First-principles data

According to PBEsol on HSE06 geometries, S_{Si}–Pt_{Si} in diamond cubic silicon (charge -1, spin 1/2, about Cs symmetry, nucleus: Si with 1 Pt at 2.35 Å and 3 Si at 2.35 to 2.37 Å, 2.35 Å from the atom with the most spin, mean of 2 alike) (remark: this charge is never the stable one; the isotropic part lacks core polarization) has an isotropic ²⁹Si hyperfine coupling a of -78.5 MHz and an axial ²⁹Si hyperfine coupling b (A∥ = a + 2b) of -10.4 MHz.
At the RPBE on r²SCAN geometries level, the Cr_{Mo} defect in dimolybdenum nitride [I41/amd] (remark: not checked against measurements; the host's order may not be its lowest; the perfect host can distort, which makes this less sure; may not be converged with the cell's size) shows a solution energy (against bulk Cr and bulk Mo) of -0.31 eV.
At the LAK on r²SCAN geometries level, an O atom (bonded to 4 In; 3.95 Å from the defect) at an O vacancy holding two H (charge +2; as one H on metal and a hydroxyl; the missing O was bonded to 4 In; nearest metals In at 2.1 Å, In at 2.1 Å, In at 2.4 Å, In at 2.6 Å and In at 3.5 Å) in non-crystalline In2O3 (remark: such values missed their lab check; a learned potential made the glass) shows a quadrupole coupling C_Q of ¹⁷O of 2.50 MHz.
At the ωB97X-D3(BJ) level, the product complex of the gas-phase abstraction Rh(Me-amd)(CO)2 + O → Rh(CH3NC(CH2)NCH3)(CO)2 + OH (triplet; Me-amd: N,N'-dimethylacetamidinate) shows a C-H distance (bond that the reaction breaks) of 4.56 Å, a C-H Mayer bond order (bond that the reaction breaks) of 0.00, a O-H distance (bond that the reaction forms) of 0.96 Å and a O-H Mayer bond order (bond that the reaction forms) of 0.97.
At the r²SCAN+rVV10 level, an α-In2Se3-type monolayer of GaInSSe2 (Se-Ga-S-In-Se from the bottom) (relaxed from a polar start, fourfold metal below and sixfold above) (remark: not checked against measurements) shows a valence band maximum relative to the vacuum above (at Γ) of -6.471 eV and a conduction band minimum relative to the vacuum above (at Γ) of -5.596 eV.
According to LAK on r²SCAN geometries, an In atom (bonded to 5 O; 2.75 Å from the defect) at two interstitial H from a split H2 (charge 0; as one H on metal and a hydroxyl; the metals nearest to either H are Zn at 1.6 Å, In at 2.7 Å, In at 2.8 Å, Zn at 2.8 Å and In at 3.1 Å) in amorphous multicomponent oxide with In, Ga and Zn cations in a mole ratio of 2:1:2 (remark: such values missed their lab check, which had only other elements; a learned potential made the glass) has a quadrupole coupling C_Q of ¹¹⁵In of 79 MHz.
According to PBEsol, randomly distributed substitutional Sn on W sites in tungsten [Im-3m] (6.0 for every 100 atomic sites of the perfect crystal) has a shortest distance from Sn to the nearest Sn of 2.86 Å, a shortest distance from Sn to the nearest W of 2.71 Å and a shortest distance from W to the nearest W of 2.60 Å.
According to RPBE ΔSCF on r²SCAN+rVV10 geometries, an S atom (in FS; bonded to F, and to 4 Ta of the surface) of reacted SF6 (split into FS (on Ta) and 5 × F (on Ta)) on adsorbate-free Ta(110) (θ = 0.81 nm⁻²) (remark: not checked against measurements; other products may be lower) has a core-level S 2p3/2 binding-energy shift (relative to S bonded to 6 F in gaseous SF6, after adding the adsorbate-free surface's work function) of -11.70 eV.
At the r²SCAN level, an O atom (bonded to 1 In and 3 Zn; 3.39 Å from the defect) at an O vacancy (charge +2; the missing O was bonded to 4 Zn; nearest metals Zn at 1.9 Å, Zn at 2.0 Å, Zn at 2.2 Å, Zn at 2.5 Å and Zn at 3.4 Å) in amorphous multicomponent oxide with In, Ga and Zn cations in a mole ratio of 1:1:4 (remark: not checked against measurements; a learned potential made the glass; includes a lasting rearrangement of the glass; without the cell's charged background, about 0.2 eV higher per unit of positive charge; with the core hole its sign may differ) shows an initial-state O 1s binding-energy shift (relative to its element's mean in the defect-free film) of 0.20 eV and an initial-state O 1s binding-energy shift (relative to the same atom without the defect) of 0.31 eV.
At the r²SCAN-D4//ωB97X-D3(BJ) level, the gas-phase dissociation LaCl2(OSiMe3) → LaCl2 + OSiMe3 (remark: not checked against measurements) shows a bond dissociation energy at 0 K of 5.51 eV.
At the harmonic transition-state theory on RPBE//rev-vdW-DF2 level, the reaction Zr(cyclo[CCHCHCHCH])* → Zr* + cyclo[CCHCHCHCH]* on Al-terminated D023-ZrAl3(110) shows a log10 of the forward rate constant in s⁻¹ (200 °C) of -11.0, a log10 of the forward rate constant in s⁻¹ (300 °C) of -6.7, a log10 of the forward rate constant in s⁻¹ (400 °C) of -3.8 and a log10 of the backward rate constant in s⁻¹ (300 °C, per site at unit coverages) of 6.1.
According to transition-state theory with Eckart tunneling on ωB97M-V//ωB97X-D3(BJ), GaF3 + SiCl4 → GaClF2 + SiCl3F (gas-phase ligand exchange) (remark: not checked against measurements; overstated, as the saddle lies below the reactants) has a log10 of the reaction probability per collision (100 °C, high-pressure limit) of -3.3, a log10 of the reaction probability per collision (200 °C, high-pressure limit) of -3.6, a log10 of the reaction probability per collision (300 °C, high-pressure limit) of -3.8 and a log10 of the reaction probability per collision (400 °C, high-pressure limit) of -4.0.
According to PBEsol, the band of the wag of NH2 bonded to Si (mixed with the bend of NH bonded to Hf and Si; motion of the slab's own bonds; the lower in wavenumber of 2 such; one mode per cell) at the reacting site after the step N-H* + HfCl4 → N-HfCl3* + HCl on (10-10) surface of β-Si3N4 bearing 4.5 NH2 and 4.5 NH per square nanometer (1.3 nm² supercell) (remark: such values missed their lab check in r2SCAN+rVV10; the product may have lower forms) has a harmonic wavenumber of 738 cm-1.
According to RPBE//rev-vdW-DF2, the reaction Ru(C6H6)(chd)* → Ru(C6H6)* + chd* on Ru(0001) precovered with 3.8 NH per nm² (1.59 nm² cell, chd: 1,3-cyclohexadiene) (remark: the clean surface's value is doubtful; only an estimate, as no saddle converged; it binds differently on the clean surface) has an energy of the transition state less that on the clean surface, both relative to the gas of 3.93 eV.
At the r²SCAN level, a Ga atom (with a share of the trapped electrons; neighbours O at 1.90, 1.91 and 1.94 Å; nearest metal Zn at 2.44 Å; 2.34 Å from the defect) at interstitial H (charge -1; as a hydroxyl; nearest metals Ga at 2.3 Å, Ga at 2.5 Å, Ga at 2.5 Å, Zn at 3.0 Å and Zn at 3.5 Å) in gallium zinc oxide (amorphous, 1 Ga per 2 Zn) (remark: not checked against measurements; a learned potential made the glass; metals trap two of the electrons, and in HSE06 such forms are almost never as stable as charge +1; without the cell's charged background, about 0.2 eV higher per unit of positive charge; with the core hole its sign may differ) shows an initial-state Ga 1s binding-energy shift (relative to its element's mean in the defect-free film) of -0.40 eV and an initial-state Ga 1s binding-energy shift (relative to the same atom without the defect) of -0.21 eV.
According to ωB97X-D3(BJ), the gas-phase protolysis TiI4 + CH3SH → Ti(CH3S)I3 + HI has a reaction entropy at 298 K and 1 bar of 4.6 J/(mol K) and a zero-point contribution to the reaction enthalpy of -6.5 kJ/mol.
At the TASK level, an O vacancy near the interface of amorphous HfO2 on amorphous Al2O3 (3.0 Å into the amorphous Al2O3 from interface 1, at a site bonded to 3 Al) (remark: one site in one model; a lower structure may be missing; the same calculation in HSE06 missed its lab check) shows a transition level above valence band of amorphous HfO2 (+2/0) of 3.91 eV.
At the r²SCAN+rVV10 level, an MFM capacitor at V = 0 (film: Pca21 Hf0.5Zr0.5O2 (111), both electrodes: Ru (0001)) (6 cation planes thick, ordered alloy, hcp Ru strained to fit the film, abrupt single-domain model, polarization counted from cubic fluorite, polarized from bottom to top, with one added O atom just under cation plane 6 from the bottom (by its place in the cubic fluorite), one per 45 Å², neutral cell, planes counted from the interface that the polarization points away from) (remark: not checked against measurements; the added atom left the layer that it was put in) shows an out-of-plane polar cation-anion offset in cation plane 1 of 0.17 Å, an out-of-plane polar cation-anion offset in cation plane 2 of 0.20 Å, an out-of-plane polar cation-anion offset in cation plane 3 of 0.19 Å, an out-of-plane polar cation-anion offset in cation plane 4 of 0.20 Å, an out-of-plane polar cation-anion offset in cation plane 5 of 0.19 Å and an out-of-plane polar cation-anion offset in cation plane 6 of 0.22 Å.
At the DD-r²SCAN level, H_{i}–W_{Hf} in ordered Hf0.5Zr0.5O2 [Pc] (N↑ − N↓ equivalent to 1 μB at q = -2 and 0 μB at q = -3, higher-lying local minimum at q = -2) (remark: the host also self-traps holes; such values missed their lab check) shows a vertical emission energy if radiative (hole capture at charge -3) of 4.28 eV and a vertical photoionization energy (hole release from charge -2) of 6.23 eV.
At the r²SCAN level, a Zn atom (bonded to 4 O; 2.64 Å from the defect) at interstitial H (charge -1; as a hydroxyl; nearest metals Zn at 2.6 Å, In at 2.8 Å, Ga at 2.8 Å, In at 2.8 Å and Zn at 2.9 Å) in amorphous multicomponent oxide with In, Ga and Zn cations in a mole ratio of 3:1:2 (remark: not checked against measurements; a learned potential made the glass; it may ionize in a larger cell; metals trap two of the electrons, and in HSE06 such forms are almost never as stable as charge +1; without the cell's charged background, about 0.2 eV higher per unit of positive charge; with the core hole its sign may differ) shows an initial-state Zn 1s binding-energy shift (relative to its element's mean in the defect-free film) of 0.37 eV and an initial-state Zn 1s binding-energy shift (relative to the same atom without the defect) of 0.02 eV.
According to HSE06 ΔSCF on r²SCAN geometries, an O atom (neighbours Ga at 1.83 Å (which has 4 O), Zn at 1.96 Å (4 O), Zn at 2.10 Å (5 O), Zn at 2.19 Å (3 O); 2.8 Å from the defect) at interstitial H (charge -1; as H on metal; nearest metals Zn at 1.6 Å, Zn at 1.6 Å, Ga at 2.7 Å, Ga at 3.0 Å and Ga at 3.4 Å) in gallium zinc oxide (amorphous, 1 Ga per 1 Zn) (remark: not checked against measurements; a learned potential made the glass; usually not the lowest form at this charge; includes a lasting rearrangement of the glass; without the cell's charged background, about 0.2 eV higher per unit of positive charge) has a core-level O 1s binding-energy shift (relative to its element's mean in the defect-free film) of 0.22 eV.
At the HSE06 (partly with r²SCAN force constants) + T-matrix and Boltzmann transport level, the Sn_{Te} defect in sphalerite zinc telluride (BTE-RTA, T = 300 K, q = -2, n_def = 1e20 cm⁻³, carrier-phonon scattering not included) (remark: the same calculation in r2SCAN missed its lab check on dopants that give free carriers; the defect's scattering is probably a little low; the change in the bonds probably reaches beyond the atoms calculated) shows a phonon frequency (below which 50% of the heat is carried) of 0.89 THz and a phonon mean free path (below which 50% of the heat is carried) of 410 nm.
According to harmonic transition-state theory on optB88-vdW//rev-vdW-DF2, the reaction Rh(Me-amd)(CO)2* → Rh(CO)2* + Me-amd* on Rh(111) precovered with 7.6 CO per nm² (1.57 nm² cell, Me-amd: N,N'-dimethylacetamidinate) (remark: the same calculation in rev-vdW-DF2 missed its lab check on clean surfaces' barriers; may be too fast, as any rise to the separated fragments isn't counted) has a log10 of the forward rate constant in s⁻¹ (200 °C) of 11.0, a log10 of the forward rate constant in s⁻¹ (300 °C) of 11.6 and a log10 of the forward rate constant in s⁻¹ (400 °C) of 12.0.
According to PBE0-D3(BJ)/SMD//B3LYP-D4 with 12 explicit outer waters, the aqueous complexation of [Fe(C2H8N2)(H2O)4]²⁺ by C2H8N2 yielding [Fe(C2H8N2)2(H2O)2]²⁺ + 2 H2O (ligand, in any protonation state: ethylenediamine) (remark: the same calculation in ωB97M-V/SMD missed its lab check; the method's mean absolute error on like measurements is 3.3 log units; a structure keeps a stray imaginary mode) has a log10 of the binding constant at 25 °C of 7.9.